Formula  Symmetry  Theory  Heat of formation [eV per atom]  expt.
KBa2CoO5  P-1  r2SCAN+U  -1.95  -
orthorhombic Mn3Sc2Ge  Ama2, #40  DFT-r2SCAN  -0.37  -
hexagonal Pt4CeB  P6/mmm, #191  DFT-PBE  -0.76  -
monoclinic Ag3PO4 (silver phosphate)  C2, #5  DFT-r2SCAN  -1.21  Ag3PO4 (P-43n): formation enthalpy -988.31 kJ/mol
CaTa2O6  C2/m  DFT-PBE  -2.99  -
rhombohedral TlAu2C3N3  R3m, #160  DFT-r2SCAN  0.30  -
Sn2RuBr6  R-3  vdW-DF-cx  -0.52  -
monoclinic Co2LaTlO6  P21, #4  r2SCAN+U  -1.73  -
Cs3CuO2  P21/m  DFT-r2SCAN  -1.13  -
AgBr  P-3m1  DFT-HSE06  -0.43  AgBr (Fm-3m): formation enthalpy -100.37 kJ/mol (298 K)
monoclinic SnPdF8  C2, #5  DFT-r2SCAN  -1.96  -
orthorhombic Hf2ICl5  Amm2, #38  DFT-r2SCAN  -1.81  -
orthorhombic AcLa3O4Cl4  Pmm2, #25  DFT-HSE06  -3.33  -
K2MgCdBr6  P21/m  DFT-r2SCAN  -1.64  -
CoGa2Se4  I-4  DFT-r2SCAN  -0.61  -
tetragonal Hg2Ru4Zr3Np3  P4/mmm, #123  DFT-PBE  -0.25  -
cubic PtFeRbF6  F-43m, #216  r2SCAN+U  -2.17  -
orthorhombic Sn4In3Sc3  Amm2, #38  DFT-r2SCAN  -0.42  -
tetragonal Ru2ZrP2  I4/mmm, #139  DFT-PBE  -0.86  -
rhombohedral AlLiRb2F6  R-3m, #166  DFT-r2SCAN  -3.47  -
orthorhombic Cu2LaBa2TlO7  Pmm2, #25  DFT-r2SCAN  -2.05  -
GdHfRe4  P63mc  DFT-r2SCAN  -0.24  -
Li6NBr3  Fm-3m  r2SCAN+rVV10  -1.18  -
OsOF3  Cc  DFT-r2SCAN  -1.74  -
monoclinic BaB2O3F2  P21, #4  DFT-PBE  -2.95  -
monoclinic SiH4 (silane)  P21/c, #14  r2SCAN+D4  0.00  -
monoclinic FeMn4Sb5  C2/m, #12  DFT-r2SCAN  -0.15  -
rhombohedral GaBa2Si3  R32, #155  DFT-r2SCAN  -0.45  -
tetragonal PdBeCuS3  P42mc, #105  DFT-r2SCAN  -0.62  -
triclinic GeB4O7  P1, #1  DFT-r2SCAN  -2.31  -
orthorhombic SnGaNiSr6  Immm, #71  DFT-PBE  -0.26  -
orthorhombic LiRb2AsO4  Cmc21, #36  DFT-r2SCAN  -1.94  -